monoclinic NbTi3Si8 in Cm, #8
functional: r²SCAN-L
remark: doubtful: it includes the strain energy of another functional's geometry
mixing enthalpy with respect to Cmcm NbSi2 and Cmcm TiSi2: -1.016 meV/atom

triclinic NbTiSi4 in P-1, #2
functional: LAK
remark: doubtful: it includes the strain energy of another functional's geometry
mixing enthalpy with respect to Cmcm NbSi2 and Cmcm TiSi2: 9.037 meV/atom